Calculated properties

With r²SCAN+rVV10//rev-vdW-DF2, we obtain for the elementary step CH<sub>3</sub>C* → CH<sub>3</sub>* + C* on IrAl(110) with mixed Al/Ir termination (remark: the same calculation in rev-vdW-DF2 missed its lab check) an activation barrier from the adsorbed reactant of 2.19 eV.
With rev-vdW-DF2, we obtain for Ta(NH)F<sub>4</sub>* → TaF<sub>4</sub>* + NH* on the N-terminated ε-TaN(10-11) surface (remark: this method missed its lab check) an activation barrier from the adsorbed reactant of 0.49 eV.
Calculations on the reaction CH3C(CH2)C(CH3)CH3* → dmbd* + H* on Ru(0001) (dmbd: 2,3-dimethylbutadiene) with rev-vdW-DF2 (remark: this method missed its lab check) yield an activation barrier from the adsorbed reactant of 0.24 eV.
With r²SCAN+rVV10//rev-vdW-DF2, we obtain for the surface reaction SiCl<sub>2</sub>N(C(CH<sub>3</sub>)(NCH(CH<sub>3</sub>)<sub>2</sub>))(CH(CH<sub>3</sub>)<sub>2</sub>)(ads) → SiClN(C(CH<sub>3</sub>)(NCH(CH<sub>3</sub>)<sub>2</sub>))(CH(CH<sub>3</sub>)<sub>2</sub>)(ads) + Cl(ads) on CoSi(100) with Co/Si termination (remark: the same calculation in rev-vdW-DF2 missed its lab check; the slab's lower magnetic state isn't used) an activation barrier from the adsorbed reactant of 0.51 eV.
Calculations on scission of surface-bound CH<sub>3</sub>C(O)CHC(CH<sub>2</sub>)O into surface-bound CH<sub>3</sub>C(CH)O and CH<sub>2</sub>CO on Cu(111) with optB88-vdW//rev-vdW-DF2 (remark: the same calculation in rev-vdW-DF2 missed its lab check; the top lies below the separated reactants or products) yield an activation barrier from the adsorbed reactant of 1.29 eV.
Calculations on the H-transfer step from adsorbed CH<sub>3</sub>CHC(O)CHCHCHC to the Rh(111) surface, CH<sub>3</sub>CHC(O)CHCHCHC* → CH<sub>2</sub>CHC(O)CHCHCHC* + H* with rev-vdW-DF2 (remark: this method missed its lab check) yield an activation barrier from the adsorbed reactant of 0.62 eV.
With rev-vdW-DF2, we obtain for the elementary step cyclo[CH(CH<sub>3</sub>)CH<sub>2</sub>CH<sub>2</sub>CH<sub>2</sub>CH<sub>2</sub>]* → cyclo[C(CH<sub>3</sub>)CH<sub>2</sub>CH<sub>2</sub>CH<sub>2</sub>CH<sub>2</sub>]* + H* on the Ir(111) surface (remark: this method missed its lab check) an activation barrier from the adsorbed reactant of 0.79 eV and an energy of the transition state relative to the gas-phase reactant of 0.00 eV.
Calculations on the reaction SiFI2* → SiFI* + I* on Ru/Si-terminated CsCl-type RuSi(110) with rev-vdW-DF2 (remark: this method missed its lab check) yield an activation barrier from the adsorbed reactant of 0.32 eV.
Calculations on the Cl-transfer step from adsorbed SiCl(CH<sub>3</sub>)<sub>3</sub> to the Mo(110) surface, SiCl(CH<sub>3</sub>)<sub>3</sub>* → Si(CH<sub>3</sub>)<sub>3</sub>* + Cl* with RPBE//rev-vdW-DF2 (remark: the reactant is unbound in this method, so this means little) yield an activation barrier from the adsorbed reactant of 0.62 eV.
Calculations on the reaction CHOH* → HCO* + H* on Al-terminated γ-TiAl(110) with rev-vdW-DF2 (remark: this method missed its lab check) yield an activation barrier from the adsorbed reactant of 0.38 eV.
Calculations on the reaction cyclo[CH(SiCl2)CHCHCHCH]* → cyclo[CH(SiCl)CHCHCHCH]* + Cl* on Si-terminated hexagonal MoSi2(10-11) with r²SCAN+rVV10//rev-vdW-DF2 (remark: the same calculation in rev-vdW-DF2 missed its lab check) yield an activation barrier from the adsorbed reactant of 0.16 eV.
With RPBE//rev-vdW-DF2, we obtain for the reaction Ti(CH3C(CH3)O)* → Ti* + CH3C(CH3)O* on Si-terminated C54-TiSi2(111) (remark: the barrier may be too low, as DFT didn't follow the whole path) an activation barrier from the adsorbed reactant of 1.60 eV.